Computed values

r2SCAN run on P segregated at the Σ5 (310)[001] symmetric tilt grain boundary in fcc Ir, one solute atom per 0.94 nm² (remark: this method missed its lab check) finished: segregation energy from a substitutional site in bulk Ir (negative if bound) (most stable site) = -2.36 eV